Calculated properties

* Ni3Au2Cd3 (No. 47), (001) biaxial strain, ε = +0.8%: DFT-PBE lowest Γ-point phonon frequency excluding acoustic modes (imaginary reported as negative) 55.85 cm^-1
* TlGaSSe (No. 156), (0001) biaxial strain, ε = +0.75%: PBE+D3(BJ) calculated lowest direct bandgap 0.245 eV
* VFe (No. 65): DFT-PBEsol formation energy per atom -0.1 eV atom⁻¹
* HfNBr, 2D form: revTPSS calculated lowest direct bandgap 2.129 eV